| compound | system | theory | remark | result |
|---|---|---|---|---|
| interstitial H in amorphous In-Ga-Zn oxide (In:Ga:Zn = 3:2:1) | 174-atom sample no. 2 | DD-PBE0 + transition-state theory with r2SCAN prefactors | a learned potential made the glass; the activation energy is too high, to judge by measurements | log₁₀(D / cm² s⁻¹) in charge state +1 at 100 °C -15.5; log₁₀(D / cm² s⁻¹) in charge state +1 at 200 °C -12.6; log₁₀(D / cm² s⁻¹) in charge state +1 at 300 °C -10.7; log₁₀(D / cm² s⁻¹) in charge state +1 at 400 °C -9.4 |
| H_i in a-InGaZnO<sub>4</sub> | 168-atom sample no. 4 | DD-PBE0 + transition-state theory with r2SCAN prefactors | a learned potential made the glass; the activation energy is too high, to judge by measurements; the highest saddle's energy is only estimated | log₁₀(D / cm² s⁻¹) in charge state +1 at 100 °C -20.4; log₁₀(D / cm² s⁻¹) in charge state +1 at 200 °C -16.1; log₁₀(D / cm² s⁻¹) in charge state +1 at 300 °C -13.4; log₁₀(D / cm² s⁻¹) in charge state +1 at 400 °C -11.4 |
| a-In-Zn-O (In:Zn = 1:5) containing an H_i defect | mean over samples | HSE06 (relaxed in HSE06) + transition-state theory with r2SCAN prefactors | a learned potential made the glass; the activation energy is too high, to judge by measurements | lg(D / cm² s⁻¹) at 100 °C, Fermi level at E<sub>C</sub>, with trapping at charge -1 -16.7; lg(D / cm² s⁻¹) at 200 °C, Fermi level at E<sub>C</sub>, with trapping at charge -1 -13.5; lg(D / cm² s⁻¹) at 300 °C, Fermi level at E<sub>C</sub>, with trapping at charge -1 -11.4; lg(D / cm² s⁻¹) at 400 °C, Fermi level at E<sub>C</sub>, with trapping at charge -1 -9.9 |
| interstitial H in amorphous In2O3 | 180-atom sample no. 2 | HSE06 + transition-state theory with r2SCAN prefactors | a learned potential made the glass; the activation energy is too high, to judge by measurements | log₁₀(D / cm² s⁻¹) in charge state +1 at 100 °C -17.7; log₁₀(D / cm² s⁻¹) in charge state +1 at 200 °C -14.3; log₁₀(D / cm² s⁻¹) in charge state +1 at 300 °C -12.1; log₁₀(D / cm² s⁻¹) in charge state +1 at 400 °C -10.6 |
| a-In-Ga-O (In:Ga = 1:2) containing an H_i defect | 180-atom sample no. 1 | DD-PBE0 + transition-state theory with r2SCAN prefactors | a learned potential made the glass; the activation energy is too high, to judge by measurements; the highest saddle's energy is only estimated | lg(D / cm² s⁻¹) at 100 °C, Fermi level at E<sub>C</sub>, with trapping at charge -1 -24.0; lg(D / cm² s⁻¹) at 200 °C, Fermi level at E<sub>C</sub>, with trapping at charge -1 -19.0; lg(D / cm² s⁻¹) at 300 °C, Fermi level at E<sub>C</sub>, with trapping at charge -1 -15.8; lg(D / cm² s⁻¹) at 400 °C, Fermi level at E<sub>C</sub>, with trapping at charge -1 -13.5 |
| a-Ga-Zn-O (Ga:Zn = 1:1) containing an H_i defect | 162-atom sample no. 5 | HSE06 (relaxed in HSE06) + transition-state theory with r2SCAN prefactors | a learned potential made the glass; the activation energy is too high, to judge by measurements | lg(D / cm² s⁻¹) at 100 °C, Fermi level at E<sub>C</sub>, with trapping at charge -1 -15.4; lg(D / cm² s⁻¹) at 200 °C, Fermi level at E<sub>C</sub>, with trapping at charge -1 -12.6; lg(D / cm² s⁻¹) at 300 °C, Fermi level at E<sub>C</sub>, with trapping at charge -1 -10.7; lg(D / cm² s⁻¹) at 400 °C, Fermi level at E<sub>C</sub>, with trapping at charge -1 -9.4 |
| interstitial H in amorphous In-Ga oxide (In:Ga = 1:5) | 180-atom sample no. 8 | HSE06 + transition-state theory with r2SCAN prefactors | a learned potential made the glass; the activation energy is too high, to judge by measurements | log₁₀(D / cm² s⁻¹) in charge state +1 at 100 °C -18.3; log₁₀(D / cm² s⁻¹) in charge state +1 at 200 °C -14.5; log₁₀(D / cm² s⁻¹) in charge state +1 at 300 °C -12.1; log₁₀(D / cm² s⁻¹) in charge state +1 at 400 °C -10.4 |
| a-Ga-Zn-O (Ga:Zn = 2:1) containing an H_i defect | 168-atom sample no. 8 | HSE06 (relaxed in HSE06) + transition-state theory with r2SCAN prefactors | a learned potential made the glass; the activation energy is too high, to judge by measurements | lg(D / cm² s⁻¹) at 100 °C, Fermi level at E<sub>C</sub>, with trapping at charge -1 -18.1; lg(D / cm² s⁻¹) at 200 °C, Fermi level at E<sub>C</sub>, with trapping at charge -1 -14.7; lg(D / cm² s⁻¹) at 300 °C, Fermi level at E<sub>C</sub>, with trapping at charge -1 -12.5; lg(D / cm² s⁻¹) at 400 °C, Fermi level at E<sub>C</sub>, with trapping at charge -1 -10.9 |
| interstitial H in amorphous In-Ga-Zn oxide (In:Ga:Zn = 2:1:2) | 161-atom sample no. 5 | HSE06 (relaxed in HSE06) + transition-state theory with r2SCAN prefactors | a learned potential made the glass; the activation energy is too high, to judge by measurements | log₁₀(D / cm² s⁻¹) in charge state +1 at 100 °C -19.9; log₁₀(D / cm² s⁻¹) in charge state +1 at 200 °C -16.0; log₁₀(D / cm² s⁻¹) in charge state +1 at 300 °C -13.5; log₁₀(D / cm² s⁻¹) in charge state +1 at 400 °C -11.6 |
| H_i in a-Ga<sub>2</sub>O<sub>3</sub> | 180-atom sample no. 1 | r2SCAN + transition-state theory | a learned potential made the glass; the activation energy is too high, to judge by measurements | lg(D / cm² s⁻¹) at 100 °C, Fermi level at E<sub>C</sub>, with trapping at charge -1 -18.4; lg(D / cm² s⁻¹) at 200 °C, Fermi level at E<sub>C</sub>, with trapping at charge -1 -14.6; lg(D / cm² s⁻¹) at 300 °C, Fermi level at E<sub>C</sub>, with trapping at charge -1 -12.2; lg(D / cm² s⁻¹) at 400 °C, Fermi level at E<sub>C</sub>, with trapping at charge -1 -10.5 |
| oxygen vacancy (V_O) in amorphous indium gallium zinc oxide with In:Ga:Zn = 1:2:1 | 171-atom sample no. 6 | DD-PBE0 + transition-state theory with r2SCAN prefactors | a learned potential made the glass; not checked against measurements | lg(D / cm² s⁻¹) at 100 °C, Fermi level at E<sub>C</sub>, with trapping at charge 0 -29.3; lg(D / cm² s⁻¹) at 200 °C, Fermi level at E<sub>C</sub>, with trapping at charge 0 -23.2; lg(D / cm² s⁻¹) at 300 °C, Fermi level at E<sub>C</sub>, with trapping at charge 0 -19.2; lg(D / cm² s⁻¹) at 400 °C, Fermi level at E<sub>C</sub>, with trapping at charge 0 -16.4 |
| oxygen vacancy (V_O) in amorphous gallium zinc oxide with Ga:Zn = 5:1 | 174-atom sample no. 2 | r2SCAN + transition-state theory | a learned potential made the glass; not checked against measurements | log₁₀(D / cm² s⁻¹) in charge state +2 at 100 °C -21.4; log₁₀(D / cm² s⁻¹) in charge state +2 at 200 °C -17.2; log₁₀(D / cm² s⁻¹) in charge state +2 at 300 °C -14.5; log₁₀(D / cm² s⁻¹) in charge state +2 at 400 °C -12.6 |